Calculated properties

ωB97X-D3(BJ) predicts that gaseous Mg(NH2)2⁻ (doublet, anion of: diamidomagnesium) has a Mg Hirshfeld charge of -0.05 e, a q_Hirshfeld per amido ligand of -0.48 e, a spin population (Hirshfeld) of the magnesium atom of 0.87 and a net Hirshfeld spin per NH2 fragment of 0.06.
ωB97X-D3(BJ) gives gaseous MgI(OH)⁻ (doublet, anion of: hydroxoiodomagnesium) a Mg Hirshfeld charge of 0.02 e, an I Hirshfeld charge of -0.54 e, a Hirshfeld charge on the OH ligand of -0.48 e, a spin population (Hirshfeld) of the magnesium atom of 0.88, a spin population (Hirshfeld) of the iodine atom of 0.08 and a spin population (Hirshfeld) of the hydroxido ligand of 0.04.
ωB97X-D3(BJ) predicts that gaseous Mg(NH2)(OiPr)⁺ (doublet, cation of: amido(isopropoxo)magnesium) has a Mg Hirshfeld charge of 0.94 e, a total Hirshfeld charge of the coordinated NH2 group of 0.35 e, a Hirshfeld partial charge of the isopropoxo ligand of -0.30 e, a spin population (Hirshfeld) of the magnesium atom of 0.03, an amido ligand spin population (Hirshfeld) of 0.96 and a Hirshfeld spin population of the OiPr group of 0.01.
ωB97X-D3(BJ) predicts that gaseous MgCp(SH)⁻ (doublet, anion of: (cyclopentadienyl)(sulfanyl)magnesium) has a Mg Hirshfeld charge of 0.06 e, a total Hirshfeld charge of the cyclopentadienyl group of -0.56 e, a q_Hirshfeld(SH) of -0.51 e, a spin population (Hirshfeld) of the magnesium atom of 0.74, a Hirshfeld spin population of the cyclopentadienyl (Cp) group of 0.15 and a Hirshfeld spin population on the sulfanyl ligand of 0.11.
ωB97X-D3(BJ) gives gaseous Mg(NEtMe)(OH) (name: (ethylmethylamido)(hydroxo)magnesium) a Mg Hirshfeld charge of 0.67 e, a sum of Hirshfeld atomic charges over the ethylmethylamido ligand of -0.27 e and a Hirshfeld charge on the OH ligand of -0.40 e.
ωB97X-D3(BJ) predicts that gaseous MgEtCl (name: chloro(ethyl)magnesium) has a Mg Hirshfeld charge of 0.67 e, a Hirshfeld partial charge on the ethyl (Et) ligand of -0.29 e and a Cl Hirshfeld charge of -0.38 e.
ωB97X-D3(BJ) predicts that gaseous MgI(OH)⁺ (doublet, cation of: hydroxoiodomagnesium) has a Mg Hirshfeld charge of 0.88 e, an I Hirshfeld charge of 0.45 e, a Hirshfeld charge on the OH ligand of -0.33 e, a spin population (Hirshfeld) of the magnesium atom of 0.03, a spin population (Hirshfeld) of the iodine atom of 0.97 and a spin population (Hirshfeld) of the hydroxido ligand of 0.00.
ωB97X-D3(BJ) gives gaseous Mg(NH2)(NEtMe) (name: amido(ethylmethylamido)magnesium) a Mg Hirshfeld charge of 0.65 e, a total Hirshfeld charge of the coordinated NH2 group of -0.36 e and a sum of Hirshfeld atomic charges over the ethylmethylamido ligand of -0.29 e.
ωB97X-D3(BJ) predicts that gaseous MgCl(OH) (name: chloro(hydroxo)magnesium) has a Mg Hirshfeld charge of 0.74 e, a Cl Hirshfeld charge of -0.36 e and a Hirshfeld charge on the OH ligand of -0.38 e.
ωB97X-D3(BJ) gives gaseous Mg(NHMe)2⁺ (doublet, cation of: bis(methylamido)magnesium) a Mg Hirshfeld charge of 0.87 e, a least positive Hirshfeld charge on one methylamido ligand of -0.25 e, a most positive Hirshfeld charge on one methylamido ligand of 0.38 e, a spin population (Hirshfeld) of the magnesium atom of 0.03, a lowest Hirshfeld spin population on one methylamido ligand of 0.02 and a highest Hirshfeld spin population on one methylamido ligand of 0.96.
ωB97X-D3(BJ) predicts that gaseous MgMe(NH2)⁻ (doublet, anion of: amido(methyl)magnesium) (remark: the ion is at best metastable) has a Mg Hirshfeld charge of -0.04 e, a total Hirshfeld charge of the methyl group of -0.49 e, a total Hirshfeld charge of the coordinated NH2 group of -0.47 e, a spin population (Hirshfeld) of the magnesium atom of 0.82, a Hirshfeld spin population ρs(CH₃) of 0.12 and an amido ligand spin population (Hirshfeld) of 0.06.
ωB97X-D3(BJ) gives gaseous Mg(O2CH) (name: (formato)magnesium) a Mg Hirshfeld charge of 0.40 e, a Hirshfeld charge on the formato ligand of -0.40 e, a spin population (Hirshfeld) of the magnesium atom of 0.93 and a Hirshfeld spin population on the formato ligand of 0.07.